First-principles data

AM05 predicts that ZnAsP (space group I212121) has a formation energy of -0.10 eV/atom.